DFT results

compound; space group; system; theory; remark; Seebeck coefficient at 900 K (doping 1e+18 per cm³) [μV/K]; Seebeck coefficient at 900 K (doping 1e+19 per cm³) [μV/K]; Seebeck coefficient at 900 K (doping 1e+20 per cm³) [μV/K]; Seebeck coefficient at 900 K (doping 1e+21 per cm³) [μV/K]
YMgIn; P-62m; holes; r²SCAN + SOC; The undoped crystal's own electrons and holes change the coefficient by 10 μV/K or more up to 10²⁰ per cm³ at 300 K, up to 10²¹ at 600 K and up to 10²¹ at 900 K, and the second set's often at heavier doping and lower temperature too. Those values, of which some even have their sign reversed, hang on the overlap, and on giving electrons and holes the same relaxation time. r2SCAN can close a real gap. HSE06 gives these bands no gap; -24; -23; -19; 43
mercury vanadium oxide HgVO3; No. 2; free carriers (electrons); r²SCAN + SOC; -; -772; -574; -376; -184
Pb2O(OH)I; No. 12; free carriers (electrons); r²SCAN + SOC; -; -651; -454; -264; -105
Sn2P2S6; No. 7; hole transport; r²SCAN + SOC; -; 751; 553; 355; 156